Calculated properties

rhombohedral TiSiC2 [R3m]
functional: PBE
mean electron mass: 0.79 m_e

tetragonal LaAgTi2O6 [P4/mmm]
functional: r2SCAN
remark: doubtful
hole mass (harmonic mean over directions): 1.506 m_e

cubic sodium tungsten bronze Na3W4O12 [Im-3m]
functional: r2SCAN
density of states within about 0.4 eV of the Fermi level: 0.172 states/eV per atom

trigonal Ga3Te2S [P-3m1], 17% unlike-species pairs, P-3m1 ordering
functional: LDA
remark: doubtful: it includes the strain energy of another functional's geometry
energy relative to the P-3m1 order with 33% unlike pairs: -7.228 meV/atom